Zn(SH)2 (space group Fdd2), (010) surface; r²SCAN; specific surface energy: 0.29 J/m2
K<sub>15</sub>Ga<sub>7</sub>Al<sub>8</sub>O<sub>28</sub>NH<sub>2</sub>F<sub>3</sub>(001) slab (space group P1); r²SCAN; specific surface energy: 0.71 J/m2
NiInAlBr6 (space group P21/m); r²SCAN; formation enthalpy: -0.95 eV/atom
FeRuIrGe (space group P4/nmm), (112) surface; r²SCAN; E<sub>vac</sub> − E<sub>F</sub>: 4.85 eV
ReBiO<sub>5</sub> (space group P-1); r²SCAN+rVV10; net spin moment: 0.00 μB per atom
tetragonal Cu<sub>3</sub>YBa<sub>2</sub>O<sub>6</sub>; r²SCAN; net spin moment: 0.00 μB per atom
A15 W<sub>3</sub>Si; r²SCAN; volume per atom: 14.8 A^3/atom
Ti<sub>5</sub>SiSb<sub>3</sub> (space group Cmcm); r²SCAN; net spin moment: 0.00 μB per atom
Mn<sub>2</sub>O<sub>3</sub> (space group Pbcn); r²SCAN; mass per unit volume: 5.33 g/cm^3; ΔE vs. competing phases: 66 meV per atom; cohesive energy of the solid: 5.00 eV/atom [measured: Mn2O3 (phase not stated): density 4.89 g/cm³ (298 K), cohesive energy 4.71 eV per atom (heats of formation)]
RhFe<sub>3</sub>NbZr (space group R3m); r²SCAN; mean energy for a set of vacant lattice sites: 2.43 eV
Ga<sub>3</sub>NiYSr(001) slab (space group I-4m2), spin-unpolarized; r²SCAN; specific surface energy: 0.31 J/m2
PtRuNb<sub>3</sub>B<sub>4</sub>(001) slab (space group Pmmn); PBEsol; specific surface energy: 2.53 J/m2
HgAuPd<sub>4</sub>Y (space group Cmmm); r²SCAN; formation enthalpy: -0.55 eV/atom
Y<sub>2</sub>La<sub>4</sub>Cs<sub>2</sub>Ge<sub>5</sub>Se<sub>7</sub> (space group P1); PBEsol; bulk modulus: 36 GPa
Mg<sub>16</sub>Ca<sub>7</sub>LiF<sub>48</sub> (space group P1); r²SCAN (remark: the magnetic order is undecided); maximum local moment m<sub>max</sub>: 0.47 μ_B
Ba2Mo2O4(OH)F7 (space group P1); HSE06; calculated band gap: 5.17 eV
CoNi2Cu4 (space group R-3m); r²SCAN (remark: the magnetic order is undecided); net spin moment: 0.46 μB per atom
VAg<sub>2</sub>LiO<sub>4</sub>(112) slab (space group I-42m); r²SCAN; specific surface energy: 0.54 J/m2
NbCrInO<sub>7</sub> (space group P-1); r²SCAN+rVV10; G: 19 GPa; Young modulus: 48 GPa
La<sub>6</sub>O<sub>2</sub>H<sub>2</sub>As<sub>5</sub>(0001) slab (space group R-3m); r²SCAN+D4; E<sub>vac</sub> − E<sub>F</sub>: 2.19 eV
KBa2BiI2 (space group P4/mmm); r²SCAN+rVV10; G: 9 GPa; Young modulus: 24 GPa
V<sub>3</sub>Ca<sub>3</sub>Sr<sub>2</sub>O<sub>13</sub> (space group P-6); r²SCAN+rVV10; formation enthalpy: -3.07 eV/atom
h-BN(0001) slab (space group P6<sub>3</sub>/mmc); r²SCAN+D4; specific surface energy: 0.17 J/m2
PdRuW(0001) slab (space group R-3m); RPBE; E<sub>ad</sub> of H using RPBE: 0.12 eV; ΔE_CO* (RPBE): -0.78 eV; H adsorption energy minus CO adsorption energy (RPBE): 0.90 eV
RhNiTbAs<sub>2</sub>(112) slab (space group P4/nmm); RPBE; non-dissociative CO<sub>2</sub> adsorption energy with the RPBE functional: -0.48 eV
ZrLu<sub>14</sub>Te<sub>18</sub> (space group P-1); r²SCAN+rVV10; volume per atom: 28.7 A^3/atom
Mo<sub>4</sub>WAl<sub>3</sub>O<sub>20</sub> (space group P-1); r²SCAN+U (remark: the magnetic order is undecided); net spin moment: 0.00 μB per atom
Ag<sub>2</sub>LiSbS<sub>4</sub> (space group I-4); r²SCAN+rVV10; volume per atom: 22.9 A^3/atom
MgCdS2 (space group I-42d), (332) surface; r²SCAN; specific surface energy: 0.49 J/m2
Li5AlSiSe2 (space group P-3m1); r²SCAN; volume per atom: 17.8 A^3/atom
AgPd<sub>6</sub>Ca (space group P4/mmm); r²SCAN; volume per atom: 16.2 A^3/atom
Pb3InRu4O14 (space group C2); r²SCAN; volume per atom: 12.4 A^3/atom